Simulation summary

formula; space group; method; remark; result
triclinic C5H6N2O2S; P-1; r²SCAN+rVV10; -; "elastic stiffness C24 -0.3 GPa; elastic stiffness C25 -3.6 GPa; elastic stiffness C26 4.2 GPa; elastic stiffness C34 0.6 GPa; elastic stiffness C35 8.1 GPa; elastic stiffness C36 3.4 GPa"
monoclinic RbHoGeS3; P21/m; HSE; 4f levels left out; theoretical E_gap 1.75 eV
triclinic C18H10F2N2O; P-1; r²SCAN+rVV10; -; "electron effective mass for density of states calculations 7.2 m0; N_c at room temperature 4.9e+20 cm^-3; energy difference between the first and second conduction bands 0.06 eV; effective mass of a hole (m*_h) 11 m0; density of states effective mass of holes 13 m0; N_v at room temperature 1.1e+21 cm^-3"
monoclinic TlGeCl2F; P21/m; r²SCAN+rVV10; -; atomic volume 27.5 Å³ per atom
monoclinic K3Tb2DySe6; C2/m; r²SCAN+rVV10; -; atomic volume 28.6 Å³ per atom
tetragonal GdNi2B2C; I4/mmm; r²SCAN; -; "interband contribution to ε_2 at 0.5 eV 33; interband contribution to ε_2 at 0.75 eV 20; interband contribution to ε_2 at 1 eV 15; interband contribution to ε_2 at 1.25 eV 15; interband contribution to ε_2 at 1.5 eV 18; interband contribution to ε_2 at 2 eV 19"
monoclinic Zn3OF4; Cc; r²SCAN with spin–orbit coupling; -; "valence-band spin-splitting energy 0.00 meV; CB spin splitting 0.00 meV"
rhombohedral Sr3La2CoFe4O15; R-3m; r²SCAN+U; -; "3d-projected electron count per Fe site in the occupied bands 5.6; E_F-referenced center of mass of the occupied Fe 3d partial DOS -6.38 eV; 2p-projected electron count per O site in the occupied bands 5.1; E_F-referenced center of mass of the occupied O 2p partial DOS -3.09 eV"